Computed values

DFT (r2SCAN) run on TiSiO₄ (Pnc2) finished: directional harmonic mean hole mass ⟨1/m_h*⟩⁻¹ = 1.488 m₀
hybrid DFT (HSE06) run on SiSn (P63mc) finished: calculated VBM–CBM gap = 0.76 eV